DFT results

N_O point defect close to the interface of amorphous SiO2 on amorphous InGaZnO4, at a depth of 0.8 Å in amorphous InGaZnO4 from interface 1, with 1 Ga, 1 In and 1 Si nearest neighbors / r2SCAN (remark: one site in one model; a metastable level in HSE06; the glass itself may hold the carrier; includes a wider rearrangement of the stack; the same calculation in HSE06 missed its lab check) / Et − Ev (+1/0), a-InGaZnO4 0.69 eV
oxygen interstitial near the heterointerface of an amorphous Al2O3 film on amorphous InGaZnO4, position 6.0 Å into a-InGaZnO4 from interface 2, 2 O nearest neighbours at charge +2, 1 Ga + 3 In + 1 Zn nearest neighbours at charge -2 / TASK (remark: one site in one model; one charge is only metastable; the glass itself may hold the carrier; includes a wider rearrangement of the stack; not converged with the cell's size; the same calculation in HSE06 missed its lab check) / Et − Ev (+2/+1), a-InGaZnO4 -0.10 eV
O vacancy with 2 La substituting for 2 neighboring Hf near the a-HfO2/a-InGaZnO4 interface, 5.7 Å into the a-HfO2 from interface 1 / TASK (remark: one site in one model; involves a charge at which the stack's own anions bond to each other; the same calculation in HSE06 missed its lab check) / Et − Ev (+2/0), a-InGaZnO4 0.94 eV